Computed values

Formula & Space group & Case & Method & Result \\
\hline
bismuth magnesium cadmium telluride Bi2Mg16Cd7Te23 & No. 1 & (11-1) face & r²SCAN & surface energy 0.47 J/m² \\
CsKAu2 & Pmmn & - & r²SCAN+rVV10 & formation energy -0.28 eV per atom \\